formula	system	theory	result
gas-phase TS for protolytic formation of Ti(OH)₃I from Ti(OH)₂I₂ and H₂O with release of HI	singlet path	ωB97X-D3(BJ)	length of the breaking Ti–I bond 3.64 Å; Mayer bond order (MBO) of the Ti–I bond being broken 0.16; length of the breaking H–O bond 1.29 Å; Mayer bond order (MBO) of the H–O bond being broken 0.33; d(Ti–O) of the forming bond 1.91 Å; Mayer bond order of the forming Ti-O bond 0.74
vapor-phase ligand metathesis of Ti(CH₃)Cl₃ with AlI₃ giving Ti(CH₃)Cl₂I and AlClI₂	-	ωB97X-D3(BJ)	length of the new titanium–iodine bond in the first reaction product 2.52 Å; Mayer bond index for the Ti-I bond formed in the first product 1.22; Hirshfeld partial charge on the Ti atom of the first product 0.39 e